* α-gallium(III) oxide (R-3c), (0001) facet, film thickness 4.5 Å: HSE06@PBE ionization potential 7.45 eV